Hf(OMe)4 adsorbed on dried amorphous SiO2, with strained, exposed Si and 1.4 free OH per nm², molecular adsorption, coverage 0.69 nm⁻² / r2SCAN+rVV10 (remark: one small patch, and a learned potential made the glass; the surface is metastable, as it has a lower form; at best metastable, as a reacted form is lower in r2SCAN+rVV10) / shortest bond from adsorbate Hf to surface O: 2.07 Å / shortest bond from adsorbate O to surface Si: 1.75 Å / largest change in Hf-O bond length on adsorption: 0.227 Å / largest change in C-O bond length on adsorption: 0.050 Å